the scandium selenide Sc2Se (P63/mmc, No. 194) was studied in r2SCAN+rVV10, where its density of electronic states g(E) within roughly 0.2 eV on either side of the Fermi level equals 1.728 states/eV per atom.
Within hybrid DFT (HSE06), the lutetium gold germanide LuAuGe (P63mc, No. 186) (uniaxial strain ∥ [1-100]: +2%) is found to have a density of electronic states g(E) within roughly 0.2 eV on either side of the Fermi level of 0.095 states/eV per atom.
Within r2SCAN+rVV10, intermetallic Ta4Re (R-3m, No. 166) is found to have a density of electronic states g(E) within roughly 0.2 eV on either side of the Fermi level of 0.825 states/eV per atom.
Within DFT (r2SCAN), intermetallic TaPd (P4/nmm, No. 129) is found to have a density of electronic states g(E) within roughly 0.2 eV on either side of the Fermi level of 0.502 states/eV per atom and an average Fermi velocity of 4.784 10⁵ m/s.
Within HSE03, YZn2Si2 (C2/m) is found to have a density of electronic states g(E) within roughly 0.2 eV on either side of the Fermi level of 0.298 states/eV per atom.
Nb6NiGa (Pm-3) was studied in SOGGA, where its density of electronic states g(E) within roughly 0.2 eV on either side of the Fermi level equals 1.406 states/eV per atom.
Within BLYP, the lanthanum palladium iridium germanide LaPdIrGe2 (I-4m2, No. 119) (fixed LaCoIrGe2 cell) is found to have a density of electronic states g(E) within roughly 0.2 eV on either side of the Fermi level of 0.841 states/eV per atom.
Within DFT-PBEsol, In2Ga2NSb3 (P3m1, No. 156) is found to have a density of electronic states g(E) within roughly 0.2 eV on either side of the Fermi level of 0.196 states/eV per atom, a GH of 23.61 GPa, an E_VRH of 61.93 GPa, a single-crystal elastic constant C11 of 83.58 GPa, a single-crystal elastic constant C12 of 40.51 GPa and a single-crystal elastic constant C13 of 33.56 GPa.